c-In2O3, missing O atom, net charge 0 e | r2SCAN meta-GGA (remark: this charge is never the stable one in HSE06; the vacancy's electrons may be shared out unevenly) | Bader charge of In (one atom 2.1 Å from the defect's centre): 1.52 e | Bader charge of In (one atom 2.2 Å from the defect's centre): 1.67 e | Bader charge of In (mean over 2 atoms 2.3 Å from the defect's centre): 1.75 e | Bader charge of O (mean over 3 atoms 2.7 Å from the defect's centre): -1.27 e | Bader charge of O (one atom 2.8 Å from the defect's centre): -1.27 e | Bader charge of O (one atom 2.9 Å from the defect's centre): -1.28 e
amorphous InGaZnO4 surface at a coverage of 6.9 OH per nm², surface In atom (bonded to 4 O, and to F of the adsorbate; 1.4 Å below the adsorbate-free surface's top heavy atom) beside intact adsorbed SiF4, 0.86 nm⁻² coverage | r²SCAN on r²SCAN+rVV10 geometries (remark: one small patch, and a learned potential made the glass; the surface is metastable, as it has a lower form; a bond of the surface opens) | Bader charge of In (ground state): 1.99 e | Bader charge of In (with the core hole, counting its charge): 2.44 e